DFT results

* substrate-free ZrO2 film 10 cation layers thick, cut parallel to the (112) plane of the tetragonal P42/nmc crystal, indices based on a 3.6 × 3.6 × 5.2 Å unit cell, bare surfaces: r2SCAN+rVV10 (remark: not checked against measurements) effective CN in cation plane 1, numbered from the surface inward and averaged over both faces 5.2, effective CN in cation plane 2, numbered from the surface inward and averaged over both faces 6.0, effective CN in cation plane 3, numbered from the surface inward and averaged over both faces 6.75, effective CN in cation plane 4, numbered from the surface inward and averaged over both faces 6.4, effective CN in cation plane 5, numbered from the surface inward and averaged over both faces 6.7
* M-phase (P21/c) HfO2 (010) film with 6 layers of metal ions and vacuum on both sides, with 2 adsorbed H2O per face in a 26 Å² surface unit cell: r2SCAN+rVV10 (remark: not checked against measurements) effective CN in cation plane 1, numbered from the surface inward and averaged over both faces 6.9, effective CN in cation plane 2, numbered from the surface inward and averaged over both faces 6.8, effective CN in cation plane 3, numbered from the surface inward and averaged over both faces 6.8
* M-phase (P21/c) Hf0.5Zr0.5O2 (-111) film with 5 layers of metal ions and vacuum on both sides, hafnium planes alternating with zirconium planes, each surface having 4 oxygen atom(s) per 44 Å² cell replaced with 2 fluorine atoms apiece: r2SCAN+rVV10 (remark: not checked against measurements) cation layer 1 effective coordination number (layers numbered from the higher-vacuum-level side) 6.6, cation layer 2 effective coordination number (layers numbered from the higher-vacuum-level side) 6.8, cation layer 3 effective coordination number (layers numbered from the higher-vacuum-level side) 6.7, cation layer 4 effective coordination number (layers numbered from the higher-vacuum-level side) 6.7, cation layer 5 effective coordination number (layers numbered from the higher-vacuum-level side) 6.6